Crystal	Symmetry	Case	Method	Remark	Result
amorphous SiO2 with 4.1 × 10¹⁴ F atoms/cm²	-	etch step (*O)2SiF2 + CF2(g) → (*O)SiF2-CF2-*O (CF2 inserting into the Si-O back bond; once the site has reacted with 1 HF), at a site with one Si that starts bonded to F at 1.56, F at 1.57, O at 1.60 and O at 1.60 Å, whose 1.60 Å bond breaks, 1.45 nm² cell	transition-state theory on HSE06-D3(BJ)//r²SCAN+rVV10 with a CCSD(T) cluster correction	r2SCAN+rVV10 missed its lab check on barriers; one patch of a glass that a learned potential made; one site of one small amorphous model; the surface is metastable, as it has a lower form	log10 of the reaction rate per free site in s⁻¹ from the gas phase at 1 Torr and 25 °C -12.5; log10 of the reaction rate per free site in s⁻¹ from the gas phase at 1 Torr and 250 °C -6.8; log10 of the reaction rate per free site in s⁻¹ from the gas phase at 1 Torr and 600 °C -3.6; log₁₀ of the surface reaction rate constant k (s⁻¹) from the adsorbed state at 25 °C -5.4; log₁₀ of the surface reaction rate constant k (s⁻¹) from the adsorbed state at 250 °C 1.4
monoclinic HfO2	P21/c	C on O's site next to Sc on Hf's site, charge +1, spin 1, on the O site with 3 Hf at a mean 2.08 Å, about C1 symmetry, nucleus: O with 4 Hf at 2.11 to 2.26 Å, 2.56 Å from the atom with the most spin	PBEsol on HSE06 geometries	the ground state is unsure	a_iso(¹⁷O) -6.63 MHz; ¹⁷O dipolar hyperfine coupling T (A∥ = a_iso + 2T) -2.24 MHz; net spin within the atom's Voronoi cell 0.034 electrons
bare Au(111)	-	ordered monolayer of the phosphonic acid C11H25O4P (R-PO(OH)2 → RPO3H* + ½ H2, R = 11-hydroxyundecyl), 4.58 molecules per nm², 1 per cell	rev-vdW-DF2	without the herringbone reconstruction	total number of gauche linkages in the tails 0 per cell; average number of molecule–surface bonds 2 per molecule; average O(molecule)–Au(surface) bond distance 2.27 Å
Re	P63/mmc	free-standing 2.95 nm thick (10-11) film, 28 atomic layers, both faces Re-terminated and cut 0.35 Å above the next layer	PBEsol on rescaled r²SCAN geometries	-	density of states at the Fermi level 0.800 states/(eV atom)
diamond cubic Si	Fd-3m	Pt on Si's site next to S on Si's site, charge -1, spin 1/2, about Cs symmetry	DD-PBE0 on HSE06 geometries	this charge is never the stable one	total spin population on the Pt atoms 0.22 electrons; total spin population on the S atoms 0.02 electrons; total spin population on the Si atoms 0.76 electrons
the transition state in the aqueous cleavage of the W-N bond of WO2(OH)-NHWO2OH (a cluster model of the oxidised surface of a nitride of W) by water	-	3 further explicit waters, in pure water, hydrolysis; at this point: W-N breaks	ωB97M-V/SMD//B3LYP-D4	-	IAO partial charge of the central W 2.10 e; IAO atomic charge on the departing N atom -0.93 e
Ge–Si bond cleavage in GeH2(SiH3)-SiH3 (a cluster model of SiGe) by OH⁻ in aqueous solution	-	no further explicit waters, etchant at 1 mol/L, direct path with no adduct	r²SCAN-D4/SMD//B3LYP-D4	this method missed its lab check; with so few waters the separated reactants lie too high, so the etchant seems too reactive	ΔG(separated reactants → reactant complex) at 25 °C 14.5 kJ/mol; intermediate free energy referenced to the free reactants (bond broken, entering group bonded to the centre, 25 °C) 47.6 kJ/mol; Gibbs free energy change from the isolated reactants to the second transition state (hydrogen transfer) at 25 °C 58.9 kJ/mol; Gibbs energy ΔG of the post-reactive complex relative to the reactants at infinite separation (25 °C) 10.8 kJ/mol
fluorine-on-oxygen substitutional defect in InGaZnO4 (amorphous)	-	at an O site originally bonded to Ga at 1.81 Å, Zn at 2.00 Å, In at 2.10 Å	r2SCAN meta-GGA	a learned potential made the glass; not checked against measurements; one site in one model	Fermi level, counted upwards from the conduction band minimum, at which the ion takes two electrons and parts into a neutral O vacancy and a distant ion (charge +1) 0.60 eV
HfSiO4	I4_1/amd, no. 141	point defect Ti_Hf, charge -2, spin 1, about Cs symmetry, nucleus: Ti with 8 O at 2.12 to 2.71 Å, part of the defect and with the most spin	PBEsol on HSE06 geometries	not checked against measurements	⁴⁷Ti quadrupolar coupling constant -44.9 MHz
near-interfacial O_i defect in an a-Al2O3/a-InGaZnO4 stack	-	4.4 Å into the amorphous InGaZnO4 from interface 1, bonded to 2 O at charge +2, bonded to 2 Ga + 1 Zn at charge -2	HSE06 hybrid DFT	one site in one model; the glass itself may hold the carrier; includes a wider rearrangement of the stack; the defect moves or rebonds away from this site; not converged with the cell's size; this method missed its lab check; includes rebonding	configuration coordinate displacement ΔQ for the 0/-2 transition 10.2 amu^½ Å
amorphous Ga-Zn-O with Ga:Zn = 5:1	-	O atom (bonded to 2 Ga and 1 Zn; 2.54 Å from the defect) at interstitial H (charge -1; as a hydroxyl; nearest metals Ga at 2.5 Å, Zn at 2.5 Å, Ga at 2.6 Å, Ga at 2.7 Å and Ga at 2.9 Å)	HSE06 on r²SCAN geometries	such values missed their lab check; a learned potential made the glass; metals trap two of the electrons	NQCC C_Q for ¹⁷O 5.31 MHz
amorphous In-Ga-Zn oxide (In:Ga:Zn = 3:1:2)	-	nearest metal to an H on metal at an O vacancy holding one H (charge -1; with two electrons trapped on metals)	HSE06 ΔSCF on r²SCAN geometries	not checked against measurements; a learned potential made the glass; most sites may ionize in a larger cell; some sites aren't minima in HSE06; some sites include a lasting rearrangement of the glass; most sites are probably less stable than at charge +1	dispersion (1 s.d.) of indium 3d core-level shifts among the 7 such sites occupied by indium 0.16 eV
HfZrO4	Pc	La on Zr's site next to interstitial H, polar orthorhombic phase, Hf and Zr in alternate (001) planes, charge 0, C1 symmetry	PBEsol at r²SCAN's lattice	-	H-O bond distance at the defect site 0.991 Å; H···A distance (A = nearest acceptor faced by the defect H, here O) 1.85 Å
the reaction SiFN(CH3)2* → SiN(CH3)2* + F* on Si-terminated HfSi(210) (axes b < c < a)	-	-	RPBE//rev-vdW-DF2	-	activation energy from the adsorbed reactant 0.68 eV
gaseous Bi(vinyl)2	-	name: divinylbismuth	binary-encounter-Bethe (BEB) theory on Hartree-Fock orbitals with an ωB97M-V threshold	this method missed its lab check	peak electron-impact TICS 14.7 Å²
2H-WSe2	-	P_Se-Mo_W, 2H polytype, at the measured lattice, charge 0, Cs symmetry, local vibrational mode: the highest of 3, mainly a stretch of Mo-P	r2SCAN meta-GGA	-	harmonic vibrational frequency 367 1/cm
a-InGaZnO (In:Ga:Zn = 1:3:6)	-	O atom (of those within 4 Å) whose 1s level changes most at an O vacancy holding one H (charge +1)	HSE06 on r²SCAN geometries	such values missed their lab check; a learned potential made the glass; some sites include a lasting rearrangement of the glass	¹⁷O C_Q magnitude (mean of 24 sites) 3.97 MHz; lower end of the range of ¹⁷O C_Q magnitudes across 24 sites 1.90 MHz; greatest magnitude of C_Q = e²qQ/h for ¹⁷O among 24 sites 6.11 MHz; SD (1σ) of abs(C_Q) for ¹⁷O over 24 sites 1.36 MHz; 4-site mean of the magnitude of C_Q = eQV_zz/h for O-17 bound to 2 Ga and 1 Zn 5.17 MHz; 5-site mean of the magnitude of C_Q = eQV_zz/h for O-17 bound to 1 Ga and 2 Zn 5.05 MHz
SiO2 on polar 4H-SiC surfaces	-	C atom (bonded to 3 Si at 1.86 to 1.95 Å and 1 P at 1.89 Å; bonded to the added P; 1.4 Å into the 4H-SiC from the interface at the Si face (0001) of 4H-SiC) at a Si dangling bond (backed by three C) with P in place of the Si (charge 0; 0.6 Å into the 4H-SiC from the interface at the Si face (0001) of 4H-SiC) in a stack	HSE06 ΔSCF	atoms' shifts narrowly missed their lab check; one small model of the interface	ΔBE (C 1s, same atom, with defect minus without) 0.42 eV
Si-centred dangling bond with mixed Si₂Ge back-bonding in HfO2/SiO2/Si0.75Ge0.25(001) strained to Si	-	0.4 Å into the Si0.75Ge0.25 from interface 1, the upper (001) face of Si0.75Ge0.25 against SiO2, total charge 0, reaction: Si• + HF → Si-F + H	RPBE	one path at one site in one model; not checked against measurements	reaction energy ΔE_r with non-interacting reactants and non-interacting products 0.43 eV
AlN	-	point defect Pd_Al, charge -2, spin 1/2, about Cs symmetry, nucleus: Al with 4 N at 1.82 to 1.92 Å, 3.09 Å from the atom with the most spin	r²SCAN on HSE06 geometries	the isotropic part lacks core polarization	isotropic hyperfine parameter a for ²⁷Al -6.54 MHz; b(²⁷Al) = (A_∥ − A_iso)/2 0.48 MHz
interstitially incorporated Ti in amorphous HfO2	-	mean over cells' lowest sites	r²SCAN+rVV10 on r²SCAN geometries	not checked against measurements; a learned potential made the glass; an electronic state is unsure	E(2+/3+) - E_VBM 2.99 eV
gas-phase dissociative ionization e⁻ + Ti(C5Me5)H3 → Ti(C5Me5)H2 + H⁺ + 2 e⁻	-	-	PBE0-D3(BJ)//ωB97X-D3(BJ)	not checked against measurements	thermochemical threshold at 0 K 15.96 eV
gaseous HfCpF3	-	name: (cyclopentadienyl)trifluorohafnium	binary-encounter-Bethe (BEB) theory on G0W0 levels//ωB97X-D3(BJ)	not checked against measurements	peak electron-impact TICS 17.9 Å²; electron kinetic energy at the ionisation cross-section peak (E_peak) 89 eV
a-InGaZnO (In:Ga:Zn = 1:1:2)	-	Zn atom (bonded to 5 O; 2.93 Å from the defect) at an O vacancy holding one H (charge -1; as H on metal; the missing O was bonded to 1 In, 1 Ga and 2 Zn; nearest metals In at 1.6 Å, Ga at 1.6 Å, Zn at 2.5 Å, Ga at 2.9 Å and Zn at 2.9 Å)	r2SCAN meta-GGA	not checked against measurements; a learned potential made the glass; metals trap two of the electrons, and in HSE06 such forms are almost never as stable as charge +1; without the cell's charged background, about 0.2 eV higher per unit of positive charge; with the core hole its sign may differ	initial-state zinc 1s core-electron binding energy minus its mean value in the film without defects 0.04 eV; change in the atom's initial-state Zn 1s binding energy on introducing the defect -0.10 eV
Sb-site-doped InSb (F-43m) with 9.0×10²⁰ Ge atoms per cm³ (6.25% of that sublattice)	-	periodic array of neutral dopants, at the undoped r2SCAN+rVV10 lattice, no spin-orbit coupling	r2SCAN meta-GGA	the same calculation in HSE06 missed its lab check	calculated dopant-induced band-gap change ΔE_g between host-derived band edges -0.060 eV
hydroxylated wurtzite ZnO(10-10), with 3.0 terminal OH, 3.0 bridging OH and 3.0 H2O per nm²	-	surface O atom (bonded to H and Zn, and to Zr of the adsorbate; donating an H bond to O; level with the adsorbate-free surface's top heavy atom; one of 2 alike) beside the adsorbed product of the step O-H* + ZrCl4 → O-ZrCl3* + HCl, coverage 0.75 per nm²	r²SCAN ΔSCF on r²SCAN+rVV10 geometries	its lab check passed, but had no case like this; the product may have lower forms	O 1s BE (vs. E_vac of the adsorbate-free surface, one-point calibration to experiment) 535.93 eV; O 1s binding energy shift relative to the substrate peak 0.98 eV; initial-state part of BE(O 1s) − BE(substrate O 1s) 0.07 eV; screening component of the substrate-referenced oxygen 1s binding-energy shift 0.91 eV
HCOOH* → COOH* + H* on Mo(321) precovered with 3.0 (CH3)3CN/nm²	-	1.67 nm² cell	RPBE//rev-vdW-DF2	the layer has a lower arrangement that the search missed; counts from the reactant's rearranged layer; the search may have missed a lower arrangement of the layer; any barrier to entering the layer is left out	apparent activation barrier, referenced to the gas-phase reactant 0.22 eV
dissociation of H from adsorbed BH2OC(CF3)(CHC(CF3)(O)), leaving BHOC(CF3)(CHC(CF3)(O))* with H* also adsorbed, at Ru(0001)	-	-	harmonic transition-state theory on r²SCAN+rVV10//rev-vdW-DF2	the same calculation in rev-vdW-DF2 missed its lab check on barriers; a lower, chelated state may have been missed; DFT didn't follow the whole path	200 °C forward rate constant, log10(k/s⁻¹) 11.7; 300 °C forward rate constant, log10(k/s⁻¹) 11.9; 400 °C forward rate constant, log10(k/s⁻¹) 12.0
HCN* dissociating to CN* + H* on Al/Cu-terminated η2-CuAl(001) (b < c < a)	-	-	RPBE//rev-vdW-DF2	-	activation energy from the adsorbed reactant 0.78 eV; apparent activation barrier, referenced to the gas-phase reactant -0.11 eV
pre-reaction complex of the gas-phase protolysis InCl3 + CH3CH(CH3)OH → In(CH3CH(CH3)O)Cl2 + HCl	-	singlet	ωB97X-D3(BJ)	-	H–Cl distance (bond formed in the reaction) 2.93 Å; H-Cl MBO (bond formed on reaction) 0.00
subsurface interstitial H under the Si-terminated C49-TiSi2(021) surface	-	axes a < c < b, 1.2 H atoms/nm², most stable site up to 2.37 Å deep	r²SCAN+rVV10 on rescaled rev-vdW-DF2 geometries	the same calculation in rev-vdW-DF2 missed its lab check on pure metals; the real surface would probably be partly covered by its own adatoms	hydrogen absorption energy E_abs referenced to gas-phase 1/2 H2 (negative values are exothermic) 0.56 eV; E − E(H on surface) 0.99 eV
O vacancy near the interface of ZrO2/SiO2 on the (001) surface of Si	-	0.4 Å into the amorphous SiO2 from interface 3, the second interface of SiO2 with ZrO2, at a site bonded to 1 Si + 2 Zr	HSE06 hybrid DFT	one site in one model	total spin magnetisation in charge state +2 0.00 μ_B; d_min(Si-Zr) across the vacancy, q = +2 3.66 Å